Calculated properties

Q: What does r²SCAN+U give for O6Ru2V (#113)?
A: The density is 6.24 g/cm^3, the formation energy with respect to competing phases is 14 meV per atom and the density of states at the Fermi energy is 0.23 per eV per atom.

Q: What does derived from r²SCAN and from AFQMC on cohesion (with the RPA's size correction) give for chalcopyrite beryllium silicon nitride (#122)?
A: The volumetric cohesive energy from auxiliary-field quantum Monte Carlo is 0.709 eV/Å³.